Crystal; Case; Theory; Remark; Total energy gain from adding 4 free H atoms, charge state 0 throughout [eV]; Binding energy (positive if bound) relative to 4 free H atoms (Fermi level at the VBM of Si) [eV]; Binding energy (positive if bound) relative to 4 free H atoms (Fermi level at mid-gap of Si) [eV]
Si vacancy with added 4 H near the interface of SiO2 on Si(001) (model 3); z = 3.4 Å into Si, with z = 0 at interface 1; r²SCAN; "one site in one model; a nearby site is lower; a lower state of another sort isn't counted; includes a wider rearrangement of the stack; not checked against measurements"; 12.09; 12.09; 12.09